crystal & symmetry & method & hole effective mass m$_{h}$* harmonically averaged over directions [m0] & polycrystalline shear modulus in the Voigt-Reuss-Hill approximation [GPa] & Hill Young's modulus E$_{H}$ [GPa] & elastic stiffness c11 [GPa] & elastic stiffness c12 [GPa] \\
\hline
SrNiH$_{6}$ & R-3m & PBEsol & 0.528 & 25.81 & 63.99 & 82.53 & 19.51 \\